First-principles data

| Formula | Symmetry | Case | Method | Remark | Result |
|---|---|---|---|---|---|
| ferruccite (sodium tetrafluoroborate) | #63 | (100) surface, 10.2 Å film | r2SCAN+D4 | doubtful: it includes the strain energy of another functional's geometry | surface energy 0.21 J/m2 |
| Ta2HfC2 | #71 | Ta_Hf^× center, 35-atom cell | HSE03 | - | density of states within about 0.4 eV of the Fermi level 0.277 states/eV per atom |
| LaMg2As2 | #164 | - | GGA-PBEsol | - | density of states within about 0.4 eV of the Fermi level 0.374 states/eV per atom |
| scheelite-type YVO4 | I41/a | (101) surface, 9.1 Å film | PET-OMat-S (machine-learned potential) | - | surface energy 0.86 J/m2 |
| niobium pentaiodide (NbI5) | #14 | Se_I center (site 2 of 5), 1 in 20 | r2SCAN+D3(BJ) | - | lattice constant a 10.68 Å; lattice constant b 6.372 Å; lattice constant c 14.05 Å; mean distance from the doped site to its nearest neighbour 2.300 Å; change in volume per atom -2.701 % |
| CaPb3O2Po2 | Imma | - | PET-MAD-S 1.6 (machine-learned potential) | - | highest zone-centre vibration of the computed cell 418.6 cm⁻¹; energy of mixing from Pb2OPo and Ca2OPo in the P4/nmm structure 76.06 meV/atom |
| SnGe4SiN8 | #216 | V_N^× center (next to 3 Ge and 1 Sn), 28-atom cell, from the pure elements | vdW-DF-C09 | doubtful: it includes the strain energy of another functional's geometry | defect formation energy 1.74 eV |
| BiGa2Sr5 | #140 | - | PET-MAD-S 1.6 (machine-learned potential) | - | bulk modulus 27 GPa |
| MnReTa2 | #51 | - | TPSS | - | density of states within about 0.4 eV of the Fermi level 0.340 states/eV per atom |
| ZnCoSb | #216 | Sn_Sb center, 1 in 8 | rMS-RPBEl | - | density of states within about 0.4 eV of the Fermi level 0.717 states/eV per atom |
| Li2SeI6 | #148 | isolated sheet, 2 layers | rVV10 | - | electron affinity 4.94 eV |
| Co2BaF6(11-20) surface | #162 | 5.3 Å film | r²SCAN | - | largest spin moment on one atom 2.595 μB |
| CuAsSe | #62 | - | vdW-DF2 | - | density of states within about 0.4 eV of the Fermi level 0.145 states/eV per atom |
| TiHf3Se8 | #164 | - | HSE06+D3(BJ) | doubtful: it includes the strain energy of another functional's geometry | energy of formation -1.45 eV/atom |
| Sn2BaGe2 | #139 | V_Ba^× center, 25-atom cell | rev-vdW-DF2 | - | density of states within about 0.4 eV of the Fermi level 0.422 states/eV per atom |
| Hg4TeSO8 | #3 | isolated sheet, 1 layer | LDA | - | electron affinity 4.90 eV |